Computed values

When TaMnPd6 (P4/mmm) is calculated with HSE06 (remark: doubtful: it includes the strain energy of another functional's geometry), the enthalpy of formation is -0.6 eV/atom.

We ran MACE-MPA-0 (machine-learned potential) on Ti3Ta3C4 (P3m1) and found that its enthalpy of formation is -0.6 eV/atom.

When Pd3Co3Ni (I4mm) is calculated with MACE-MPA-0 (machine-learned potential), the enthalpy of formation is 0.0 eV/atom.

When LaCo (Cmcm) is calculated with r2SCAN, the enthalpy of formation is 0.1 eV/atom.

When Rb2PdSSe (Cm) is calculated with PBEsol, the enthalpy of formation is -0.9 eV/atom.

We ran PBEsol on Ti3Mo5 (Pbam) and found that its enthalpy of formation is 0.0 eV/atom.

We ran LDA on ordered Mg1.5Zn1.5P2 (P-43m) and found that its enthalpy of formation is -0.3 eV/atom.

We ran PBEsol on Cs2LaRuO6 (Fm-3m) and found that its enthalpy of formation is -1.8 eV/atom.

We ran r2SCAN on Cu2ZnSiSe4 (Pmn21) and found that its enthalpy of formation is -0.5 eV/atom.

We ran BEEF-vdW on CaCu2O3 (Cmmm) (remark: doubtful: it includes the strain energy of another functional's geometry) and found that its enthalpy of formation is -1.4 eV/atom.

When B2 NiGa (Pm-3m) is calculated with RPA@PBEsol (remark: doubtful: it includes the strain energy of another functional's geometry), the enthalpy of formation is -0.4 eV/atom. Experimentally, it has a formation enthalpy of -91 kJ/mol (B2).

When TiNi5Cu10 (Cmmm) is calculated with TM (remark: doubtful: it includes the strain energy of another functional's geometry), the enthalpy of formation is 0.0 eV/atom.

We ran LDA on Pt8Cu (I4/mmm) (remark: doubtful: it includes the strain energy of another functional's geometry) and found that its enthalpy of formation is 0.0 eV/atom.

When Zn2Hg2S3Te (R3m) is calculated with PET-MAD-S 1.6 (machine-learned potential), the enthalpy of formation is -0.5 eV/atom.

We ran PBEsol on Mg2Sn2P3As (C2) and found that its enthalpy of formation is -0.3 eV/atom.

We ran HSE06 on AuInSnTe4 (I-4) and found that its enthalpy of formation is -0.3 eV/atom.